Simulation summary

[PBE+D3(BJ)] bcc Au: mean Fermi speed = 14.18 10⁵ m/s, c11 = 153.8 GPa, c12 = 164.0 GPa, c44 = 71.77 GPa
[PBEsol] CaGeP2 (space group P3m1, no. 156): mean Fermi speed = 1.953 10⁵ m/s
[LDA] CrB-type CaSi (remark: doubtful): mean Fermi speed = 3.389 10⁵ m/s
[PBE+D3] Cu2NBr (space group C2, no. 5): mean Fermi speed = 2.069 10⁵ m/s
[LDA (VWN)] BiSi3 (space group Im-3m, no. 229), (001) plane strained biaxially by +2%, remaining dimensions unchanged (remark: doubtful): mean Fermi speed = 8.780 10⁵ m/s
[LDA] CrRuN2 (space group P3m1, no. 156) (remark: doubtful): mean Fermi speed = 2.226 10⁵ m/s
[PBE] Ni3Mn (space group Pmmm, no. 47): mean Fermi speed = 2.083 10⁵ m/s, spin polarization P close to the Fermi level = -23.85 %, maximum atom-resolved spin moment = 3.158 μ_B [measured: Ni3Mn (Pm-3m): ordered moment = 3.15 μB (for Mn, atomically ordered alloy, approximate value)]
[rev-vdW-DF2] SnCdS2 (space group P4mm), on the lattice of SnZnS2: mean Fermi speed = 3.516 10⁵ m/s
[PBEsol] Ir (space group Im-3m, no. 229): mean Fermi speed = 3.865 10⁵ m/s, spin polarization P close to the Fermi level = -13.33 %, maximum atom-resolved spin moment = 0.467 μ_B, total energy with respect to the face-centered cubic phase = 666.9 meV atom⁻¹
[PBE] NiCu (space group P-6m2) (remark: doubtful): mean Fermi speed = 3.974 10⁵ m/s
[RPBE+D3] simple cubic Sb: mean Fermi speed = 15.96 10⁵ m/s, Voigt–Reuss–Hill shear modulus = 25.96 GPa, Young's modulus (Voigt–Reuss–Hill average) = 68.22 GPa, c11 = 153.1 GPa, c12 = 14.97 GPa, c44 = 11.58 GPa [measured: Sb (R-3m): Young's modulus = 77.9 GPa (298 K); Sb (trigonal, R-3m): shear modulus = 20 GPa]
[PBE] L11 CuPt, (0001)-plane biaxial strain: +0.5%: mean Fermi speed = 7.116 10⁵ m/s, total energy per atom referenced to zero strain = 0.707 meV atom⁻¹, average in-plane stress (tensile positive) = 1.780 GPa
[LDA] GaAlNSb (space group P3m1) (remark: doubtful): mean Fermi speed = 7.880 10⁵ m/s
[PBE] In2NAs (space group R3m), +3% biaxial strain in the (11-20) plane, other dimensions held (remark: doubtful): mean Fermi speed = 3.442 10⁵ m/s
[PBE] hcp Pt (space group P6_3/mmc, no. 194): mean Fermi speed = 3.635 10⁵ m/s, total energy with respect to the face-centered cubic phase = 61.58 meV atom⁻¹
[vdW-DF-C09] RhAl (space group Pm-3m), on the lattice of RhIn (remark: doubtful): mean Fermi speed = 3.760 10⁵ m/s
[PBE] δ-NbN: mean Fermi speed = 8.683 10⁵ m/s
[r2SCAN+D3(BJ)] AlAgOSe (space group Pmm2, no. 25), at a pressure of 2 GPa: mean Fermi speed = 4.963 10⁵ m/s
[PBEsol] GaAg (space group R-3m, no. 166), fixed AgAl cell (remark: doubtful): mean Fermi speed = 10.77 10⁵ m/s
[PBEsol] PtCu2 (space group P-3m1) (remark: doubtful): mean Fermi speed = 8.453 10⁵ m/s
[LDA] Li2Pt (space group P6/mmm): mean Fermi speed = 8.154 10⁵ m/s, Voigt–Reuss–Hill shear modulus = 34.37 GPa, Young's modulus (Voigt–Reuss–Hill average) = 90.09 GPa, c11 = 111.0 GPa, c12 = 40.63 GPa, c13 = 47.75 GPa
[LAK] NbTiN2 (space group P4/mmm, no. 123) (remark: doubtful): mean Fermi speed = 7.843 10⁵ m/s
[PBEsol] HfN (space group P63/mmc), +1.2% uniaxial strain along [0001] (remark: doubtful): mean Fermi speed = 5.134 10⁵ m/s
[r²SCAN] SrGeP2 (space group P3m1, no. 156): mean Fermi speed = 1.873 10⁵ m/s
[LDA] Ge2SiC (space group P3m1, no. 156), (0001)-plane biaxial strain: -1.5%: mean Fermi speed = 5.466 10⁵ m/s, total energy per atom referenced to zero strain = 5.239 meV atom⁻¹, average in-plane stress (tensile positive) = -3.139 GPa
[PBEsol] BaHfZn2 (space group P4/mmm), +2% uniaxial strain along [110] (remark: doubtful): mean Fermi speed = 4.032 10⁵ m/s, total energy per atom referenced to zero strain = 2.559 meV atom⁻¹
[r²SCAN] rock-salt ZrO (space group Fm-3m) (remark: doubtful): mean Fermi speed = 6.980 10⁵ m/s
[PBE+D3(BJ)] AlNaOSe (space group Pmm2, no. 25), fixed AgAlOSe cell: mean Fermi speed = 6.015 10⁵ m/s
[r²SCAN] Ga3La (space group Pm-3m, no. 221): mean Fermi speed = 6.373 10⁵ m/s, Voigt–Reuss–Hill shear modulus = 36.41 GPa, Young's modulus (Voigt–Reuss–Hill average) = 91.29 GPa, c11 = 110.5 GPa, c12 = 37.46 GPa, c44 = 36.34 GPa
[r2SCAN+D3(BJ)] MoN (space group C2/m, no. 12): mean Fermi speed = 4.628 10⁵ m/s, E − E(P63/mmc) = 269.7 meV atom⁻¹
[PBEsol] TeSe3 (space group P4/mmm, no. 123), +1.6% strain applied along the [001] axis (remark: doubtful): mean Fermi speed = 12.21 10⁵ m/s, total energy per atom referenced to zero strain = 1.633 meV atom⁻¹
[PBEsol] TiGe (space group P6_3/mmc, no. 194) (remark: doubtful): mean Fermi speed = 3.194 10⁵ m/s